Calculated properties

tetragonal HfPd8 in I4/mmm by r²SCAN → shear modulus 59.7 GPa, Young's modulus 162 GPa, Poisson ratio 0.35, density 12.4 g/cm³, hydrostatic bulk modulus 186 GPa, universal anisotropy index 1.5
monoclinic Y2Ir2Si2C in C2/m by r²SCAN → shear modulus 87.1 GPa, Young's modulus 219 GPa, Poisson ratio 0.26, density 8.95 g/cm³, hydrostatic bulk modulus 151 GPa, universal anisotropy index 0.16
monoclinic CuAuSe3S in P21/m by r²SCAN → shear modulus 24.7 GPa, Young's modulus 61.6 GPa, Poisson ratio 0.25, density 6.75 g/cm³, hydrostatic bulk modulus 32.9 GPa, universal anisotropy index 2.3
trigonal Bi2Te in P-3m1 by r2SCAN+rVV10 → shear modulus 19.7 GPa, Young's modulus 49.9 GPa, Poisson ratio 0.26, density 8.63 g/cm³, hydrostatic bulk modulus 33.1 GPa, universal anisotropy index 2.4